Simulation summary

According to r2SCAN, TaV2N3(201) (C2/m) has a workfunction of 2.9 eV.
According to r2SCAN+rVV10, ZnIn2SnO6 (R3) has a volume of 12 Å³/atom.
According to r2SCAN, from the Fermi surface, YPt2Zn4 (P42/mnm) has an average plasma frequency of 5.07 eV.
According to HSE06, LiAlS2 (I-42d) has a computed band gap Eg of 4.6 eV.
According to r2SCAN, static, by perturbation theory, BN (Fmm2) has a maximum static SHG coefficient for parallel polarizations of 14.59 pm/V and a static powder d_eff of 9.986 pm/V.
According to r2SCAN+rVV10, ordered Mg0.75Zn0.25Te (I-42m) has a volume of 32 Å³/atom.
At the r2SCAN level, LiTi3O6(10-1) (C2/m) shows an E_surf of 0.9 J/m².
At the HSE06 level, Ti3SiO8 (P-43m) (temperature: 300) shows a κph at 300 K along the most thermally conductive direction, from the BTE at the HSE06 level of 3.51 W/(m·K), a κL,avg (300 K, isotopically pure, BTE, HSE06) of 3.51 W/(m·K), a 4ph share of the total scattering rate of heat-carrying phonons at 300 K (HSE06 phonon BTE) of 12.3 %, a HSE06 BTE mean free path Λ50 at 50% thermal conductivity accumulation at 300 K of 2.1 nm, a lattice thermal conductivity along the a axis at 300 K from the Boltzmann transport equation with HSE06 of 3.51 W/(m·K) and a bb component of the lattice thermal conductivity tensor at 300 K (BTE with HSE06 force constants) of 3.51 W/(m·K).
According to r2SCAN, Mn4O7 (P-1) has a lowest Γ-point optical vibrational wavenumber of 148 cm⁻¹.
At the HSE06 level, Cs2WO4 (Pnma) shows an electronic dielectric constant of 2.52, a lowest Γ-point optical vibrational wavenumber of -22 cm⁻¹ and a maximum phonon frequency ω_max at Γ (with NAC) of 961 cm⁻¹.
According to r2SCAN, for the best-conducting or the mean polarisation, ordered Hf0.5Ti2.5C2 (C2/m) (remark: above a zero of ε1 at 0.95 eV that is too damped to count) has a lowest plasmon excitation energy (polarization-averaged or polarized along the best-conducting direction) of 21.11 eV.
At the r2SCAN level, FePS (P21/c) shows a volume of 13 Å³/atom.